DFT results

Cs2O in R-3m, (11-20) surface, d_slab = 10.7 Å by DFT-PBE -> surface energy 0.16 J/m^2
Fe3NiO4 in Pmmm, +1% biaxial epitaxial strain on (001), i.e. {110} referred to the cubic parent cell by DFT-PBEsol -> cell parameter a 3.035 Å, b-axis lattice constant 4.272 Å, length of lattice vector c 5.869 Å
ordered In0.5Ga0.5Te in P4/mmm, neutral vacant indium site, 32-site supercell by DFT-PBE -> average DOS within approximately ±0.4 eV of the Fermi level 0.419 states/eV per atom
Li2MnFeO4 in Pmm2, Mg substituting for Li (site 2 of 2), 25% Mg by DFT-PBEsol -> average DOS within approximately ±0.4 eV of the Fermi level 0.410 states/eV per atom, spin polarization near EF -50.58 %, net spin magnetic moment per cell 15 Bohr magnetons, highest spin moment of any atom 3.736 Bohr magnetons
AlB2 in P6/mmm, Hg substituting for Al, 1 in 8 by DFT-PBEsol -> average DOS within approximately ±0.4 eV of the Fermi level 0.150 states/eV per atom
AuAg in Pmmn, (010) surface, d_slab = 6.1 Å by PBE+D3(BJ) (remark: doubtful: it includes the strain energy of another functional's geometry) -> surface energy 1.52 J/m^2
Mg3P2 in Pn-3m, (111) surface, d_slab = 13.9 Å by DFT-PBE -> IP 4.35 eV
CdPbSTe in R3m, (11-20) surface, d_slab = 8.4 Å by DFT-r2SCAN -> surface energy 0.22 J/m^2
MnFe2Co in Imma by DFT-PBEsol -> mean interatomic distance between cobalt and its 8 nearest neighbouring atoms 2.427 Å
ZrTa2Nb3N6 in Amm2, nitrogen-site oxygen (next to 3 Nb, 2 Ta and 1 Zr), with 8.33% oxygen by DFT-PBE -> average DOS within approximately ±0.4 eV of the Fermi level 0.255 states/eV per atom
MoTe2 in P21/m, sheet, 1 layer by r2SCAN+D3(BJ) -> average nearest-neighbour interatomic distance 2.732 Å, separation of the outermost nuclei along the surface normal 4.104 Å, cell parameter a 3.457 Å, b-axis lattice constant 6.328 Å
InGaAlP3 in Imm2, (010) surface, d_slab = 9.9 Å by DFT-PBEsol -> average nearest-neighbour interatomic distance 2.381 Å, extent of the slab's atomic coordinates along the surface normal 8.489 Å, min. internuclear distance 2.324 Å
GeSi5 in Imm2, neutral Si vacancy (next to 2 Ge and 2 Si), 30-atom cell, Si-rich by PET-MAD-S 1.6 (machine-learned potential) -> ΔEf 3.68 eV
SnGeSiN4 in P21/m, (010) surface, 6.3 Å film by HSE03 -> calculated smallest direct gap 1.516 eV
Co, (0001) film, about 14 Å thick, with Rh for the outermost Co by WC -> electron work function 5.42 eV
Ba2PbAs2O8 in P1 by DFT-PBE (remark: doubtful: it includes the strain energy of another functional's geometry) -> E_form -1.92 eV per atom
face-centered cubic Pd, (111) surface, d_slab = 11.2 Å by DFT-PBE -> surface energy 1.40 J/m^2 [measured: Pd (fcc, Fm-3m): mean surface energy = 2.1 J/m²]
ordered InSe0.75S0.25 in C2/m by PET-OMAD-S+D3(BJ) (machine-learned potential) (remark: without LO-TO splitting) -> highest optical phonon frequency at Γ 282 cm-1
SnZnSe2 in R3m, sheet, 1-layer by PBE+D3(BJ) (remark: doubtful) -> electron effective mass 0.44 m0
ordered Hf0.5Zr0.5N in P4/mmm, (110) surface, d_slab = 6.8 Å by DFT-PBEsol -> surface energy 1.67 J/m^2
Tl6SiGeF14 in Cmmm by DFT-PBEsol -> E_form -2.29 eV per atom
KCoMnAs2 in I-4m2, (100) surface, 7.6 Å film by PW91 -> net spin moment 0.61 μB/atom
LiSnSb in Cmc2_1, (100) surface, d_slab = 8.5 Å by DFT-PBE -> electron affinity χ 3.73 eV
2H-Si0.5Ge0.5, (11-20) surface, film thickness: 3.9 Å, termination: H by DFT (LDA) -> electron affinity χ 2.27 eV